Calculated properties

## Bi2Te2Se, sheet, +2% biaxial strain in its plane
PBE+D3(BJ) results
electron band mass: 0.09 m₀

## Ge1 Mg2 O6 Si1 (No. 146)
r2SCAN results
electron band mass: 0.42 m₀

## AsPSeTe2 (R3m)
LDA results
electron band mass: 0.08 m₀

## CaZn2P2 (P-3m1)
PBEsol results
electron band mass: 0.32 m₀

## GeSi7C8 (R3m), -0.8% biaxial strain in the (0001) plane
r2SCAN+rVV10 results
electron band mass: 0.51 m₀

## Br1 Ca1 Cl1 (No. 10), -1.2% (001) biaxial strain
PBE results
electron band mass: 0.73 m₀

## Al3 As1 P2 (No. 156)
SCAN results
electron band mass: 0.32 m₀

## Al1 In1 O3 (No. 160), -1% (11-20) biaxial strain
PBEsol results
electron band mass: 0.26 m₀

## Li2 O1 S1 (No. 186)
r2SCAN results
electron band mass: 0.57 m₀

## Cd1 O4 Sn2 Zn1 (No. 44)
r2SCAN+rVV10 results
electron band mass: 2.68 m₀

## Cd1 Te2 Zn1 (No. 160)
PBE+D3 results
electron band mass: 0.06 m₀

## Cd2 S1 Se1 (No. 24), -1% (001) biaxial strain
LDA results
electron band mass: 0.06 m₀